Computed values

Compound	Symmetry	Case	Functional	Remark	Result	lab value
BaScAuS$_{3}$	Cmcm	-	DFT-HSE06	-	electron effective mass 0.88 m₀	-
mullite-type Bi$_{2}$Al$_{4}$O$_{9}$	-	Se atom occupying an O lattice site (site 2 of 4), on 1 of 18 sublattice sites	B3LYP	doubtful: this method may have relaxed the cell to another structure than the given one	calculated largest eigenvalue gap in the neighborhood of the Fermi level 3.895 eV; calculated highest occupied to lowest unoccupied eigenvalue gap 3.895 eV	-
HgZnSSe	Cm	-	N12	-	electron effective mass 0.06 m₀	-
In3Ga2As3Sb2	F222	-	DFT-PBEsol	-	calculated highest occupied to lowest unoccupied eigenvalue gap 0.000 eV	-
Sr$_{8}$AuAs$_{5}$	I$\bar{4}$	neutral As-site vacancy (site 2 of 2), 28-atom supercell, referenced to the pure elements	DFT-HSE06	doubtful: it includes the strain energy of another functional's geometry	formation energy E$_{f}$ 3.3 eV	-
In$_{2}$Al$_{5}$GaTe$_{4}$S$_{4}$	Cm	-	r²SCAN+D3(BJ)	-	enthalpy of formation -0.6 eV atom⁻¹	-
IrCuAl6	P4/mmm	Co substituting for Cu, 1 in 4	DFT-PBEsol	-	substitution energy E$_{sub}$ -0.7 eV	-
CsMnAs	P4/nmm	Al atom occupying a Mn lattice site, on 1 of 8 sublattice sites	SOGGA11	-	maximum local spin moment 3.527 μB	-
ordered CdSe$_{0.5}$Te$_{0.5}$	P$\bar{4}$m2	neutral Se antisite on the Te site, 32-atom supercell, referenced to the pure elements	DFT-PBEsol	-	formation energy E$_{f}$ -0.4 eV	-
Sr2Au3Ga4Sb	C222	Li substituting for Ga (site 2 of 3), 1 in 12	DFT-PBEsol	doubtful: the k-mesh, or the interpolation on it, may be too coarse	lattice parameter a 6.306 angstrom; unit cell dimension b 6.335 angstrom	-
Y$_{2}$Sc$_{3}$In$_{2}$N$_{7}$	R3m	As atom occupying a N lattice site (site 3 of 7), on 1 of 21 sublattice sites	DFT-HSE06	-	calculated largest eigenvalue gap in the neighborhood of the Fermi level 1.127 eV; calculated highest occupied to lowest unoccupied eigenvalue gap 1.127 eV	-
Zr$_{2}$PdNiGe$_{4}$	Pm	In atom occupying a Ge lattice site (next to 3 Ge, 2 Ni, 2 Pd and 2 Zr), on 1 of 16 sublattice sites	r²SCAN+rVV10	-	N(E) within ~0.4 eV of E$_{F}$ 0.345 states/eV per atom	-
Ti3Ru	P4/mmm	(110) surface, 8.6 Å film	HSE03	-	N(E) within ~0.2 eV of E$_{F}$ 0.599 states/eV per atom	-
Nb$_{4}$W$_{2}$Mo$_{3}$	P$\bar{3}$m1	Zr atom occupying a Nb lattice site (14-fold site), on 1 of 16 sublattice sites	DFT-PBEsol	doubtful: the average over energy may be far from the value at the Fermi level itself, and can even change the other way	N(E) within ~0.4 eV of E$_{F}$ 0.598 states/eV per atom	-
kesterite Cu$_{2}$ZnSnSe$_{4}$	-	-	mTASK	-	calculated largest eigenvalue gap in the neighborhood of the Fermi level 0.444 eV; calculated highest occupied to lowest unoccupied eigenvalue gap 0.444 eV	band gap = 1.0 eV (direct)
(100)-oriented Ag$_{3}$PTe$_{4}$ surface	Pmn2$_{1}$	t$_{film}$ = 8.7 Å	vdW-DF	-	IP 4.4 eV	-
Ba$_{2}$Ag$_{2}$ZnO$_{2}$Se$_{2}$	I4/mmm	-	DFT-HSE06	-	calculated band-gap energy 1.4 eV	-
(001)-oriented GdS$_{2}$ surface	P2$_{1}$/c	t$_{film}$ = 3.9 Å	DFT-r2SCAN	-	surface energy 0.5 J/m²	-
CaIr$_{2}$Zn$_{4}$	I4/mmm	neutral Ca-site vacancy, 28-atom supercell, referenced to the pure elements	DFT-r2SCAN	-	formation energy E$_{f}$ 1.0 eV	-
ZrMnGa$_{5}$	P4/mmm	-	HSEsol	-	N(E) within ~0.4 eV of E$_{F}$ 0.313 states/eV per atom; spin polarization near the Fermi level -7.32 %; maximum local spin moment 3.034 μB	-
ZrNi$_{8}$Zn$_{3}$	P3m1	neutral Zn-site vacancy (next to 12 Ni and 4 Zn), 36 atoms per supercell	DFT-r2SCAN	-	average outward breathing displacement of the defect's nearest neighbours -0.032 angstrom; displacement d$_{max}$ of the most displaced host atom 0.239 angstrom	-
(100)-oriented ordered Hf$_{0.8}$Ti$_{0.2}$N surface	I4/m	t$_{film}$ = 3.5 Å	DFT-PBEsol	-	N(E) within ~0.2 eV of E$_{F}$ 0.555 states/eV per atom	-
Ga$_{5}$Sb$_{2}$AsSe$_{3}$	Pmm2	-	DFT-HSE06	-	avg. distance from Sb to its 4 NNs 2.620 angstrom	-
RhGa4	P-421c	-	BLYP	-	N(E) within ~0.2 eV of E$_{F}$ 0.292 states/eV per atom	-